PBEsol on HSE06 geometries gives Hf-site W in ZrHfO₄ (space group Pc, #7) (polar orthorhombic phase, Hf and Zr in alternate (001) planes, charge -2, spin 1, about C1 symmetry, nucleus: Hf with 7 O at 2.06 to 2.24 Å, 3.29 Å from the atom with the most spin) (remark: this charge is never the stable one) a Voronoi spin population of the atom of 0.036 electrons. HSE06 ΔSCF on r2SCAN+rVV10 geometries predicts that an F atom (in F4S, which has no bond to the surface; bonded to S; accepting an H bond from O; one of 2 alike) of reacted SF6 (split into F4S (with no bond to the surface) and 2 × F (on Si)) on OH/H-terminated Si₀.₅Ge₀.₅(100) (OH on Si and H on Ge of each dimer, alternating sides along the row) (coverage 0.82 per nm²) (remark: not checked against measurements; one random arrangement of the alloy; other products may be lower; less sure, as electrons probably drifted into a level that the hole pulls down) has a F 1s core-electron binding energy shift (ΔCEBE) relative to F bound to S in an isolated SF₆ molecule of -4.94 eV. rev-vdW-DF2 gives the band of the Hf-O stretch of O bonded to Hf and three Zr (mixed with the Zr-O stretch of O bonded to Hf and three Zr; Hf-O stretch of OH bonded to Hf and two Zr; one mode per cell) at the reacting site after the step O-HfCl3* + H2O → O-HfCl2(OH)* + HCl (earlier: HfCl4 binds at O-H and loses Cl as HCl) on hydroxylated m-ZrO₂(1̄11) with 4.5 bridging OH/nm² (1.3 nm² cell) (remark: not checked against measurements; the product may have lower forms; less sure, as it couples to atoms that were held) an IIR per cell (E ⊥ surface) of 4.5 km/mol. LAK on r2SCAN geometries predicts that an O atom (bonded to 4 In at 2.10 to 2.27 Å) in amorphous In-Ga mixed oxide with a molar In-to-Ga ratio of 2:1 (defect-free, quenched sample 8) (remark: such values missed their lab check; a learned potential made the glass) has an electric quadrupole coupling constant C_Q of the O-17 nucleus of -1.59 MHz. rev-vdW-DF2//r2SCAN+rVV10 gives the reaction HI(g) → I(surface) + 1/2 H2(g) on clean Ru(101̄0) surface after uptake of 6.5 I atoms/nm² (0.92 nm² cell) (remark: r2SCAN+rVV10 missed its lab check; its electronic state is in doubt; r2SCAN+rVV10's magnetism here may be an artefact) an avg. reaction energy, zero to current coverage of -2.28 eV. LAK on r2SCAN geometries predicts that an O vacancy holding one H (charge 0; as H on metal; the missing O was bonded to 2 In and 2 Ga; nearest metals Ga at 2.0 Å, In at 2.1 Å, Ga at 2.2 Å, In at 2.2 Å and Zn at 3.4 Å) in a-InGaZnO (In:Ga:Zn = 2:3:1) (remark: not checked against measurements; a learned potential made the glass; it may ionize in a larger cell; this form is never the stable one in HSE06) has a second-moment width √M2 of the full In, Ga and H ESR hyperfine envelope of 421.8 mT, a standard deviation of the full EPR spectrum due to In, Ga and H hyperfine splittings excluding the largest-contributing nucleus of 71.2 mT and a spin PR (fraction of the ~170-atom supercell) of 0.043. r2SCAN molecular dynamics gives the recoil ejection of HfF5 from the surface of reconstructed bare m-HfO₂ (001), with O swapped for 2 F at 8.5 nm⁻² (kick along the outward normal to the group HfF5 as a whole with ligands that it shared with its neighbours, which has 1 Hf-O, 1 Hf-F and 5 F-Hf bonds to the surface and whose Hf lies 1.57 Å below the highest atom, 1.06 nm² cell at 0 K, one trajectory after a recoil of 9.425 eV, the departing fragment being the kicked atoms with any ligands that hung on them, less any that have broken away) (remark: may be off, as the trajectory didn't conserve energy well) an out-of-plane kinetic energy of the departing fragment at 23.04 fs of 7.07 eV, an out-of-plane kinetic energy of the departing fragment at 47.04 fs of 4.65 eV, an out-of-plane kinetic energy of the departing fragment at 77.04 fs of 3.18 eV, an out-of-plane kinetic energy of the departing fragment at 112.64 fs of 1.70 eV, an out-of-plane kinetic energy of the departing fragment at 169.64 fs of 0.70 eV and an out-of-plane kinetic energy of the departing fragment at 253.64 fs of 0.54 eV. DFT-r2SCAN predicts that a Ga atom (neighbours O at 1.82, 1.83, 1.87 and 1.89 Å; nearest metal Zn at 2.63 Å) in amorphous Ga-Zn mixed oxide with a molar Ga-to-Zn ratio of 1:5 (defect-free, quenched sample 5) (remark: not checked against measurements; a learned potential made the glass) has a ΔEB(Ga 1s, initial state) with respect to the pristine-film Ga average of 0.04 eV. DFT-r2SCAN predicts that a pair made of Al-site Mg and O-site C in α-Al₂O₃ (space group R3̄c, #167) (charge 0, C1 symmetry, local vibrational mode: the only one) (remark: its lab check passed, but had no case like this) has a harmonic wavenumber ν̃ of 934 cm-1 and a harmonic frequency with ¹³C substituted for ¹²C at the defect C atom of 908 cm-1. r2SCAN on PBEsol geometries predicts that a-Ru₆₅Nb₃₅ (melt-quenched) (remark: a learned potential made the glass) has a N(EF) of 0.85 states/(eV atom). DD-PBE0 on HSE06 geometries predicts that C on O's site next to Ga on In's site in bixbyite In2O3 (space group Ia-3) (charge +3, spin 1/2, on the In site with 6 O at a mean 2.19 Å, about C1 symmetry, nucleus: In with 5 O at 2.08 to 2.29 Å, 6.24 Å from the atom with the most spin) (remark: probably depends on the cell's size) has a quadrupolar coupling constant CQ of ¹¹⁵In of 219 MHz and a Voronoi spin population of the atom of 0.012 electrons. DFT (LDA) gives tetragonal (P42/nmc) HfO2 with Al on 6.25% of the cation sites and V on 6.25% of the cation sites (stress-free, one quasi-random Hf28Al2V2O64 cell) (remark: the same calculation in r2SCAN+rVV10 missed its lab check; the tetragonal cell is distorted, and is tetragonal only on average) an energy relative to the polar orthorhombic Pca2_1 phase of -13.9 meV per formula unit. DFT-HSE06 gives O-site S in monoclinic Ga₂O₃ (charge +3, spin 1/2, on the O site with 3 Ga at a mean 1.91 Å, about C1 symmetry, nucleus: Ga with 5 O at 1.89 to 2.03 Å and 1 S at 2.51 Å, 2.51 Å from the atom with the most spin) (remark: this charge is never the stable one; the isotropic part lacks core polarization) a ⁶⁹Ga principal hyperfine coupling constant (smallest in magnitude) of -35.9 MHz, a ⁶⁹Ga A-tensor eigenvalue of intermediate magnitude of -48.6 MHz and a gallium-69 hyperfine parameter along the principal axis of strongest coupling of -49.5 MHz. transition-state theory on RPBE//r2SCAN+rVV10 predicts that the etch step CF4(g) → CF3 (on 1 O) + F (on 1 Sn) (CF4 breaking its C-F bond) on bare (110) surface of rutile SnO₂ (1.29 nm² cell) (remark: not checked against measurements; sensitive to the slab's thickness) has a log10 of the reaction rate per free site in s⁻¹ from the gas phase at 1 Torr and 25 °C of -34.8, a log10 of the reaction rate per free site in s⁻¹ from the gas phase at 1 Torr and 250 °C of -18.9 and a log10 of the reaction rate per free site in s⁻¹ from the gas phase at 1 Torr and 600 °C of -10.2. rev-vdW-DF2 gives the band of the Hf-N stretch of N bonded to two C and Hf (mixed with the rock of CH3 bonded to N; 2 modes per cell) at the reacting site after the step Hf-O-H* + Hf(NMe2)4 → Hf-O-Hf(NMe2)3* + HNMe2 (earlier: HfCl4 binds at O-H and loses Cl as HCl, then H2O replaces the grafted group's Cl with OH, releasing HCl (three times)) on OH-terminated α-cristobalite SiO₂(101) with 4.9 single Si-OH groups per nm² (1.6 nm² cell) (remark: not checked against measurements; the product may have lower forms) an IIR per cell (E ⊥ surface) of 74 km/mol. r2SCAN+rVV10 gives a lone In ad-atom directly on ZrN(100), with no layer in between (remark: this method missed its lab check on barriers; the program warned about an electronic state) an Ea for hopping along the fast-diffusion direction of 0.662 eV. rev-vdW-DF2 predicts that HCl adsorbed on Al/Ir-terminated IrAl(110) precovered with 7.8 Cl per nm² (1.02 nm² cell) has an internal Cl-H bond length of the adsorbate of 1.30 Å. r2SCAN+rVV10 with HSE06 band edges gives K on As's site in As2Se3 (space group C2/m) (on the 4i site with 3 Se neighbours at a mean 2.47 Å) (remark: a further charge may be stable; this method missed its lab check) a most positive stable charge state of 0.00 e and a lowest thermodynamically stable charge state of -2 e. DFT-r2SCAN gives a Zn atom (bonded to 4 O; 3.55 Å from the defect) at an O vacancy with one H 3.9 Å away (charge +1; as H on metal; the missing O was bonded to 3 Ga; the metals nearest to the vacant site are Ga at 1.8 Å, Ga at 2.1 Å, Ga at 2.4 Å, Ga at 2.9 Å and Ga at 3.2 Å) in amorphous Ga-Zn oxide (Ga:Zn = 5:1) (remark: not checked against measurements; a learned potential made the glass; without the cell's charged background, about 0.2 eV higher per unit of positive charge; with the core hole its sign may differ) a ΔEB(Zn 1s, initial state) with respect to the pristine-film Zn average of 0.51 eV and a defect-induced initial-state shift in the Zn 1s binding energy of the same atom of 0.11 eV. PBE0-D3(BJ)//ωB97X-D3(BJ) predicts that the gas-phase dissociative ionization e⁻ + ZrPh(OMe)3 → ZrPh(OMe)2 + OCH3⁺ (rearranged) + 2 e⁻ (remark: not checked against measurements) has a thermochemical threshold at 0 K of 12.23 eV. r2SCAN+rVV10 on rescaled rev-vdW-DF2 geometries predicts that atomic Si on the stepped Mo(321) surface (1.8 Si atoms/nm², most stable site) (remark: the same calculation in rev-vdW-DF2 missed its lab check on pure metals) has an E_ads(Si) with μ_Si from bulk Si, negative if exothermic of -1.67 eV. DFT-r2SCAN predicts that the antipolar Pbca phase of ZrO₂ with Y substituted on 12.5% of the cation sites and 3.12% of the O sites vacant for charge compensation (clamped to the polar phase's (001) plane at 0% biaxial strain, in its own lowest orientation, one quasi-random Zr28Y4O62 cell) (remark: not checked against measurements; a more distorted form of the stress-free polar phase is lower) has a total energy relative to the ferroelectric orthorhombic (Pca2_1) film of -14.0 meV per formula unit. r2SCAN+rVV10 predicts that the reaction Si-O + HCl → Si-Cl + H-O of one molecule with one Si-O bond in a-Zn₂SiO₄ (at one 1.63 Å bond picked for a low transition state, with the attacked Si bonded to 4 O, and the leaving O to 1 Si and 2 Zn at angles of 98° and 110° to the bond) (remark: a learned potential made the glass; other bonds change too; the molecule splits at another bond first) has a ZPE correction to the reaction energy (from the gas-phase molecule and pristine glass) of 0.15 eV. DFT-HSE06 predicts that a pair made of substitutional S and substitutional In in Ge-I (at the measured lattice, charge 0, spin 1/2, about C3v symmetry, nucleus: Ge with 4 Ge at 2.45 to 2.46 Å, 2.45 Å from the atom with the most spin, mean of 6 alike) (remark: the cell is far too small for this state; sensitive to the k-mesh; the isotropic part lacks core polarization) has an a_iso(⁷³Ge) of -6.56 MHz and an anisotropic ⁷³Ge hyperfine coupling constant b (A∥ = a + 2b) of -0.46 MHz. rev-vdW-DF2//r2SCAN+rVV10 gives the removal of one surface atom as Ti(g) on TiN(100) + 11.2 S/nm² (adsorbed on the bare surface) (0.71 nm² cell) (remark: not checked against measurements; a rebuilt layer, which a real surface needn't reach; an upper bound) an energy required for removal at the least strongly held site found, any ligands being taken from the surface of 10.68 eV. DFT-PBEsol gives a pair made of the Al vacancy and Al-site Ga in zinc blende AlAs (in the lowest form on its migration path) (remark: a rival form or path lies close; not checked against measurements) a lowest eigenvalue of the elastic dipole tensor in charge state -3, with the Fermi level at the VBM (positive for lattice expansion) of -6.9 eV, a middle eigenvalue of the elastic dipole tensor, charge state -3, EF at the valence band maximum (positive for lattice expansion) of -6.6 eV and a largest eigenvalue of the defect force-dipole tensor at charge -3, with the Fermi level at the valence band edge (positive when the defect expands the lattice) of -6.5 eV. r2SCAN on HSE06 geometries gives Zr on Al's site next to a vacancy of Al in wurtzite AlN (space group P63mc) (charge 0, spin 1, about Cs symmetry, nucleus: N with 4 Al at 1.89 to 1.90 Å, 2.89 Å from the atom with the most spin, mean of 2 alike) (remark: in a test radical the isotropic part was over 25% off the all-electron value) a ¹⁴N Fermi contact hyperfine constant of 2.51 MHz and a nitrogen-14 anisotropic hyperfine parameter (A∥ − a)/2 of 1.25 MHz. binary-encounter-Bethe (BEB) theory on Hartree-Fock orbitals with an ωB97M-V threshold predicts that gaseous Ge(NMe2)4 (name: tetrakis(dimethylamino)germane) (remark: this method missed its lab check) has a maximum total ionisation cross section by electron impact of 34.1 Å². transition-state theory on HSE06//r2SCAN+rVV10 with r2SCAN+rVV10's prefactor predicts that a single molybdenum adatom supported on monolayer SnS₂ in the 1T phase (remark: the same calculation in r2SCAN+rVV10 missed its lab check on barriers; assumes that the spin changes freely along the path) has a hop frequency per pathway in the easiest direction at 25 °C of 3.3e-12 s⁻¹, a hop frequency per pathway in the easiest direction at 100 °C of 2.8e-07 s⁻¹, a hop frequency per pathway in the easiest direction at 250 °C of 0.12 s⁻¹ and a hop frequency per pathway in the easiest direction at 400 °C of 150 s⁻¹. LAK on r2SCAN geometries predicts that an O atom (bonded to 3 In; 1.97 Å from the defect) at interstitial H (charge +1; as a hydroxyl; nearest metals In at 2.5 Å, In at 2.7 Å, In at 2.9 Å, In at 3.2 Å and In at 3.3 Å) in amorphous In-Ga mixed oxide with a molar In-to-Ga ratio of 3:1 (remark: such values missed their lab check; a learned potential made the glass) has an electric quadrupole coupling constant C_Q of the O-17 nucleus of 4.35 MHz. r2SCAN+rVV10 predicts that the antipolar Pbca phase of HfO₂ with La substituted on 12.5% of the cation sites and 3.12% of the O sites vacant for charge compensation (clamped to the polar phase's (111) plane at +2% biaxial strain, in its own lowest orientation, one quasi-random Hf28La4O62 cell) (remark: not checked against measurements) has a pseudocubic lattice parameter, shortest axis of 5.108 Å, a median of the three pseudocubic lattice parameters of 5.184 Å and a longest pseudocubic lattice parameter of 5.303 Å. DFT (LDA) gives O-deficient orthorhombic Pca2_1 ZrO₂ with uncompensated vacancies on 1.56% of the O sites ((001) film at 0% biaxial strain, Zr32O63 cell, uniform polarization reversal with the polar and spacer layers swapping roles) (remark: not checked against measurements) a polarisation switching barrier of 42.2 meV per formula unit, an energy difference between the reversed and initial states at fixed dopant positions of 6.0 meV per formula unit and a ferroelectric polarization Ps along c, half of the total reversal 2P_s of 57.3 μC/cm2.